First-principles data

| compound | system | theory | remark | infrared intensity per cell for polarization perpendicular to the surface [km/mol] |
|---|---|---|---|---|
| (2×1) phase of Cl-covered Si(001) | band of the rock of GeH3 bonded to Ge (2 modes per cell) at the reacting site after the step GeH4(g) + Cl* → GeH3* + HCl(g) (at a surface Ge atom next to Si), cell area 2.4 nm² | rev-vdW-DF2 | not checked against measurements; the product may have lower forms | 0.1 |
| α-cristobalite SiO2(101) with 4.9 single silanols per nm² | band of the O-H stretch of hydrogen-bonded OH bonded to Si (the higher in wavenumber of 2 such; one mode per cell) at the reacting site after the step O-H* + Hf(OMe)4 → O-Hf(OMe)3* + MeOH, 1.6 nm² cell | DFT-PBEsol | not checked against measurements; the product may have lower forms | 300 |
| (0001) surface of β-Si<sub>3</sub>N<sub>4</sub> bearing 6.0 NH<sub>2</sub> and 6.0 NH per square nanometer | band of the bend of NH bonded to two Si (one mode per cell) at the reacting site after the step N-H* + SiMe3Cl → N-SiMe3* + HCl, cell area 1.5 nm² | r²SCAN+rVV10 | not checked against measurements; the product may have lower forms | 69 |
| OH-terminated α-Al<sub>2</sub>O<sub>3</sub>(0001) with 15.3 bridging OH nm⁻² | band of the bend of OH bonded to two Al (the 3rd highest in wavenumber of 3 such; one mode per cell) at the reacting site before the step O-H* + Hf(MeCp)2Me(OMe) → O-Hf(MeCp)2(OMe)* + CH4, cell area 1.4 nm² | r²SCAN+rVV10 | not checked against measurements; less sure, as it couples to atoms that were held | 1.6 |